PET-MAD, by classical dynamics gives tetragonal F4KLa in I41/amd (element: F, temperature: 800, vacancies: 0) (remark: the mean slope of a curved Arrhenius plot) an Ea for F diffusion (perfect crystal, uMLIP-MD) of 0.60 eV. PET-MAD, by classical dynamics predicts that hexagonal F6Rb2Th in P-62m (element: F, temperature: 800, vacancies: 0) has an Ea for F diffusion (perfect crystal, uMLIP-MD) of 0.25 eV. PET-MAD, by classical dynamics predicts that orthorhombic F7ScZr in P21212 (element: F, temperature: 800, vacancies: 0) (remark: from simulated cells that differ widely) has an Ea for F diffusion (perfect crystal, uMLIP-MD) of 0.45 eV. PET-MAD, by classical dynamics gives tetragonal F4LuNa in P4/mmm (element: F, temperature: 800, vacancies: 0) an Ea for F diffusion (perfect crystal, uMLIP-MD) of 0.36 eV.